Computed values

We ran HSE06 ΔSCF on r2SCAN+rVV10 geometries on a Cl atom (bonded to Ta; accepting an H bond from O; one of 4 alike) of intact adsorbed TaCl5 on amorphous Al2O3 with a surface OH density of 7.2 nm⁻² (coverage 0.90 per nm²) (remark: its lab check passed, but had no case like this; one small patch, and a learned potential made the glass; the surface is metastable, as it has a lower form; a bond of the surface opens) and found that its Cl 2p3/2 BE (vs. E_vac of the adsorbate-free surface, one-point calibration to experiment) is 203.27 eV.

When a Cl atom (in BCl2; bonded to B, and to Si of the surface) of reacted BCl3 (split into BCl2 (on Co and Si) and Cl (on Co and Si)) on bare CoSi2(111), ending in a Si-Co-Si trilayer (coverage 0.91 per nm²) is calculated with r2SCAN ΔSCF on r2SCAN+rVV10 geometries (remark: its lab check passed, but had no case like this; other products may be lower), the Cl 2p3/2 binding energy (referenced to the Fermi level, calibrated to one measured line) is 199.22 eV.

When a Cl atom (in Cl3Si; bonded to Si; one of 2 alike) of reacted SiCl4 (split into Cl3Si (on Ir and O) and Cl (on Ir)) on Ir(111)-(2×2)-O (θ = 1/4, fcc sites) (coverage 0.98 per nm²) is calculated with RPBE ΔSCF on r2SCAN+rVV10 geometries (remark: its lab check passed, but had no case like this; other products may be lower), the Cl 2p3/2 binding energy (referenced to the Fermi level, calibrated to one measured line) is 199.40 eV.

We ran r2SCAN ΔSCF on r2SCAN+rVV10 geometries on a Cl atom (bonded to Si; Cl-Si 2.12 Å; one of 3 alike) of intact adsorbed Si2Cl6 on bare amorphous InGaZnO4 (coverage 0.86 per nm²) (remark: its lab check passed, but had no case like this; one small patch, and a learned potential made the glass; at best metastable, as a reacted form is lower) and found that its Cl 2p3/2 BE (vs. E_vac of the adsorbate-free surface, one-point calibration to experiment) is 204.98 eV.

When a Cl atom (in Cl5Si2; bonded to Si; one of 5 alike) of reacted Si2Cl6 (split into Cl5Si2 (on Ni) and Cl (on Al and Ni)) on clean NiAl(110) (coverage 1.08 per nm²) is calculated with r2SCAN ΔSCF on r2SCAN+rVV10 geometries (remark: its lab check passed, but had no case like this; other products may be lower), the Cl 2p3/2 binding energy (referenced to the Fermi level, calibrated to one measured line) is 199.77 eV.

We ran PBEsol ΔSCF on r2SCAN+rVV10 geometries on a Cl atom (in Cl3Si; bonded to Si, and to Al of the surface) of reacted SiCl4 (split into Cl3Si (on Al and N) and Cl (on Al)) on bare AlN(10-10) (coverage 1.08 per nm²) (remark: its lab check passed, but had no case like this; other products may be lower) and found that its Cl 2p3/2 BE (vs. E_vac of the adsorbate-free surface, one-point calibration to experiment) is 205.44 eV.

When a Cl atom (in Cl2HHfO; bonded to Hf; accepting an H bond from O; one of 2 alike) of the adsorbed product of the step O-HfCl3* + H2O → O-HfCl2(OH)* + HCl (earlier: HfCl4 binds at O-H and loses Cl as HCl) on amorphous Ta2O5 with a surface OH density of 4.7 nm⁻² (coverage 0.79 per nm²) is calculated with HSE06 ΔSCF on r2SCAN+rVV10 geometries (remark: its lab check passed, but had no case like this; one small patch, and a learned potential made the glass; the surface is metastable, as it has a lower form; the product may have lower forms), the Cl 2p3/2 BE (vs. E_vac of the adsorbate-free surface, one-point calibration to experiment) is 203.09 eV.

We ran HSE06 ΔSCF on r2SCAN+rVV10 geometries on a Cl atom (in Cl4Si2; bonded to Si, and to Hf of the surface; one of 2 alike) of reacted Si2Cl6 (split into Cl4Si2 (on Hf and O) and 2 × Cl (on Hf)) on pristine monoclinic HfO2(-111) (coverage 0.76 per nm²) (remark: its lab check passed, but had no case like this; other products may be lower) and found that its Cl 2p3/2 BE (vs. E_vac of the adsorbate-free surface, one-point calibration to experiment) is 205.80 eV.